First-principles data

At the r2SCAN+rVV10 level, the etch step (*Ge)2(*GeF)GeF + F(g) → (*Ge)2GeF2 + *GeF• (F• breaking the Ge-Ge dimer bond) on Ge(100)-(2×1) passivated with one F per dimer atom (two per dimer) (1.28 nm² slab cell) (remark: not checked against measurements) shows a reaction energy from the separated reactants to the product of -3.74 eV.

According to r2SCAN+rVV10, the band of the S-H stretch of weakly hydrogen-bonded SH bonded to three Zn (2 modes per cell) on zinc-blende ZnS(110), with one H2S for each top Zn, a third of them split into SH and H (1.2 nm² cell) has an intensity-weighted ⟨ν̃_harm⟩ of 2566 1/cm and an ω_harm (D in place of H) of 1843 1/cm.

At the r2SCAN+rVV10 level, zinc blende Al0.67Sc0.33N co-doped with 4.17% Zn and 4.17% Hf on the cation sites (zero pressure, one Al28Sc16Hf2Zn2N48 SQS) shows a Bader charge of Al (average) of 2.48 e, a Bader charge of Sc (average) of 1.86 e, a Bader charge of Zn (average) of 1.05 e, a Bader charge of Hf (average) of 2.29 e and a Bader charge of N (average) of -2.21 e.

According to r2SCAN+rVV10, the band of the antisymmetric deformation of CH3 bonded to N (12 modes per cell) at the reacting site after the step Hf-O-H* + Hf(NMe2)4 → Hf-O-Hf(NMe2)3* + HNMe2 (earlier: HfCl4 binds at O-H and loses Cl as HCl, then H2O replaces the grafted group's Cl with OH, releasing HCl (three times)) on (101)-oriented alpha-cristobalite SiO2 with 4.9 Q3 Si-OH surface sites per nm² (1.6 nm² per periodic cell) (remark: such values missed their lab check in r2SCAN+rVV10; the product may have lower forms) has an intensity-weighted ⟨ν̃_harm⟩ of 1481 1/cm and an ω_harm (D in place of H) of 1065 1/cm.

According to DFT-r2SCAN, Si/Ce co-substituted Hf0.5Zr0.5O2 (monoclinic, P21/c) with cation fractions of 3.12% and 3.12%, respectively (zero pressure, one Hf15Zr15SiCeO64 SQS) has a mean static k value at fixed strain of 18.9, a smallest eigenvalue of the static εr tensor at zero strain change of 15.9, a middle eigenvalue of the static dielectric tensor at fixed strain of 19.2 and a largest principal static dielectric constant at fixed strain of 21.4.

At the r2SCAN+rVV10//rev-vdW-DF2 level, the reaction cyclo[C(CH3)CH2CH2CH2CH]* → cyclo[C(CH3)CH2CH2CHCH]* + H* on Si-terminated HfSi(210) (axes b < c < a) (remark: the same calculation in rev-vdW-DF2 missed its lab check) shows an energy barrier for the surface reaction from the adsorbed initial state of 0.96 eV and an ETS relative to the gas-phase reactant of -0.04 eV.

At the DD-RSH-CAM level, interstitial Ru in Al2SbAs (P-4m2) (an ordered alloy) shows a shortest Ru–Al bond length, q = +2 of 2.69 Å, a shortest Ru–Al bond length, q = +1 of 2.63 Å and a shortest Ru–Al bond length, q = 0 of 2.62 Å.

At the DFT-PBEsol level, Fe at the Cu(111)/Ru(0001) coincidence interface (one solute atom per 0.72 nm², with Ru strained -2.7% and -2.7% to fit a 13:12 surface-cell match at 16.1° rotation) (remark: not checked against measurements; an idealized interface, with no sites tried inside the Ru) shows a solute segregation energy to the lowest-energy site from a substitutional site in bulk Cu (negative if bound) of -0.44 eV.

According to PBEsol ΔSCF on r2SCAN+rVV10 geometries, a Si atom (in Cl3Si; bonded to 3 Cl, and to O of the surface) of reacted SiCl4 (split into Cl3Si (on O) and Cl (on In)) on In2O3(111) (bixbyite, clean surface) (θ = 0.56 nm⁻²) (remark: its lab check passed, but had no case like this; other products may be lower) has a BE(Si 2p3/2) relative to E_vac of the surface prior to adsorption (single-line experimental calibration) of 108.57 eV.

According to r2SCAN+rVV10//rev-vdW-DF2, cleavage of SiH2I2* into SiH2I* + I* on a TaSi2(10-12) slab terminated by Si and pre-covered by 3.9 N(CH3)2 per nm² (slab cell with a surface area of 1.53 nm²) (remark: the same calculation in rev-vdW-DF2 missed its lab check on clean surfaces' barriers; the layer rearranges into a higher form than its reference, and a lower one may exist; any barrier to entering the layer is left out; only an estimate, as no saddle converged) has an ETS relative to the gas-phase reactant of 0.35 eV.

At the PBEsol ΔSCF on r2SCAN geometries level, an O atom (bonded to 2 Si at 1.61 to 1.65 Å with an angle of 144°; 2.7 Å from the defect's centre; 4.7 Å into the amorphous SiO2 from the electrode's outer plane) at N on O's site (2.1 Å into the amorphous SiO2 from the electrode's outer plane) in a stack of metal-insulator-metal stack of amorphous HfO2 and amorphous SiO2 with TiN(001) electrodes (oxygen excess of 1.7 nm⁻²) (remark: atoms' shifts narrowly missed their lab check; one small model of the interface; the stack has a lower, rebuilt form; the shift's zero is unsure by a few tenths of an eV; includes this model's interface dipole) shows an O 1s core-level shift relative to the mean binding energy 3 to 5.5 Å from the metal in defect-free amorphous HfO2 of 0.76 eV, an initial-state contribution to the O 1s core-level shift relative to the average line 3 to 5.5 Å from the metal in defect-free amorphous HfO2 of -0.51 eV and an O 1s final-state shift relative to the mean line of defect-free amorphous HfO2 between 3 and 5.5 Å from the metal of 1.27 eV.

At the DFT-r2SCAN level, the nitrogen vacancy with an added fluorine atom near the interface of HfO2 deposited on GaN(0001) (1.5 Å into the GaN from its (0001) gallium-face interface with HfO2 (interface 1)) (remark: one site in one model; includes a wider rearrangement of the stack; its depth differs with its charge; the same calculation in HSE06 missed its lab check) shows an Et − Ev (+2/0), GaN of 1.98 eV.

According to ωB97M-V/SMD//B3LYP-D4, the aqueous cleavage of the Si-H bond of Si(OH)-H on an edge of a ten-atom cage cut from silicon and capped with H, as on a (100) face (a cluster model of silicon) by water (helped by NH3) (1 M etchant, 3 more waters treated explicitly, associative channel) (remark: this method missed its lab check) has a G(reactant complex) − G(separated reactants) at 25 °C of 18.7 kJ mol⁻¹, a ΔG_TS1 referenced to the separate reactants (Si–O bond making and H transfer, T = 25 °C) of 48.3 kJ mol⁻¹, a Gibbs free energy of the first intermediate (adduct) relative to the separated reactants at 25 °C of 39.0 kJ mol⁻¹, a relative Gibbs energy ΔG of INT2 (bond cleaved, incoming group bound to the central atom, 25 °C, separated reactants as zero) of 57.0 kJ mol⁻¹, a ΔG(TS3, H transfer) vs. separated reactants at 25 °C of 57.1 kJ mol⁻¹ and a Gibbs free energy of the product complex relative to the separated reactants at 25 °C of -60.1 kJ mol⁻¹.

According to RPBE on rescaled r2SCAN geometries, a substrate-free layer, 1.38 nm thick, parallel to the (010) plane of PdSi (Pnma, no. 62) (thickness of 8 atomic planes) (remark: this method missed its lab check on elements' work functions) has an electron work function of 4.50 eV.

At the PBEsol on r2SCAN geometries level, the recoil ejection of HfCl4 from the surface of a-HfO2, initially bare, after adding HCl at 7.5 nm⁻² (whole HfCl4 group kicked away from the surface along its normal, ligands shared with neighbours included, 2 Hf-Cl and 2 Cl-Hf surface bonds, Hf 2.09 Å below the topmost atom, 1.19 nm² slab cell at 0 K) (remark: not checked against measurements; a learned potential made the glass) shows a neutral HfCl4 removal energy at frozen geometry of 4.49 eV.

According to DFT-r2SCAN, an O atom (bonded to 2 Ga and 1 Zn at 1.84 to 2.01 Å) (the lower in coupling of 2 such) in amorphous Ga-Zn oxide (Ga:Zn = 1:1) (defect-free, quenched sample 8) (remark: such values missed their lab check; a learned potential made the glass; the sign means little, as η is near 1) has a NQCC C_Q for ¹⁷O of -5.16 MHz and an electric field gradient asymmetry parameter of 0.94.

At the r2SCAN+rVV10 level, the reaction H(g) + SiH2Cl* → SiH2* + HCl(g) (abstraction by a radical) at a surface Si atom on otherwise H-covered 3C-SiC(001)-2×1 (a neighbouring Si bears H, 1.52 nm² cell) shows a zero-point energy correction to the activation energy from the adsorbed state of -0.01 eV, a zero-point vibrational energy (ZPVE) correction to the TS energy, relative to the separated reactants of 0.02 eV, a ZPE correction to the adsorption energy of the unreacted adsorbed state of 0.03 eV and a change in zero-point energy from the separated reactants to the separated products of 0.09 eV.

According to DFT-HSE06, Ru_Al in w-AlN (charge -1, spin 1, about C3v symmetry, nucleus: Ru with 4 N at 2.11 to 2.13 Å, part of the defect and with the most spin) (remark: not checked against measurements; the ground state is unsure) has a ¹⁰¹Ru quadrupole coupling constant CQ of 188 MHz and an asymmetry parameter η of 0.00.

According to PBEsol on HSE06 geometries, Ga on Si's site next to interstitial Co in diamond cubic Si (Fd-3m) (charge 0, spin 1, about C3v symmetry, nucleus: Ga with 4 Si at 2.35 to 2.45 Å and 1 Co at 2.43 Å, part of the defect, 2.43 Å from the atom with the most spin) (remark: the isotropic part lacks core polarization) has a Fermi contact term for ⁶⁹Ga of -8.76 MHz and a b(⁶⁹Ga) (axial hf term, A∥ = a + 2b) of -9.85 MHz.

At the DFT-r2SCAN level, a Si_Ga-Fe_Ga pair in wurtzite GaN (lowest-energy configuration for each charge state) (remark: not checked against measurements) shows a relaxation volume of the defect with charge +1, electron chemical potential at the VBM of -3.9 Å³, a relaxation volume for q = +1, EF at the CBM of 1.8 Å³, a strain derivative of the defect formation energy, dE_f/dε, for biaxial tension in the (001) plane, q = +1, EF at the VBM of 35 meV/%, a dE_f/dε for uniaxial stress ∥ [100] (ε > 0 in tension, q = +1, EF = E_VBM, min. over orientations) of 4 meV/% and a max ∂E_form/∂ε for [100] uniaxial stress, tension positive, maximum taken over orientations, charge state q = +1, εF = VBM of 16 meV/%.

According to ωB97X-D3(BJ), gaseous Ta(PH2)F4 has an electric dipole magnitude of 0.95 D.

According to r2SCAN+rVV10, the reaction Si-O + H2 → Si-H + H-O of one molecule with one Si-O bond in amorphous Si4O5N2 (at one 1.62 Å bond picked as typical, with the attacked Si bonded to 3 O and 1 N, and the leaving O to 2 Si at an angle of 124° to the bond) (remark: not checked against measurements; a learned potential made the glass) has an energy of the unreacted molecule adjacent to the bond vs. the isolated molecule and guest-free glass of -0.06 eV.

According to rev-vdW-DF2, the band of the in-plane vibration of H bonded to three Mo (mixed with the up-and-down vibration of H bonded to three Mo; the higher in wavenumber of 2 such; one mode per cell) at the reacting site after the step N2H4 → NHNH2* + H* (N2H4 dissociates at a bond to H) on Mo(110) with no preadsorbed species (1.1 nm² per periodic cell) (remark: not checked against measurements; the product may have lower forms) has an infrared intensity I⊥ (per cell, field perpendicular to the surface plane) of 0.3 km/mol.

At the B3LYP-D4/C-PCM with no outer waters level, aqueous [MoO3(C7H4O3)(H2O)]²⁻ (distorted octahedral, singlet, ligand bound by 1 carboxyl O and 1 phenolic O; ligand, in any protonation state: salicylate) shows a highest normal-mode frequency (harmonic) of 3839 1/cm.